First-principles data

When an O atom (bonded to 3 Mo of the surface; one of 2 alike) of reacted SO2 (split into 2 × O (on Mo) and S (on Mo)) on clean Mo(110) (adsorption density 0.89 nm⁻²) is calculated with r²SCAN+rVV10 (remark: other products may be lower), the length of the shortest bond from oxygen to surface molybdenum is 1.99 Å, the longest O–Mo bond length to the surface is 2.06 Å and the vertical offset Δz from the highest non-H atom of the pre-adsorption surface is 1.2 Å.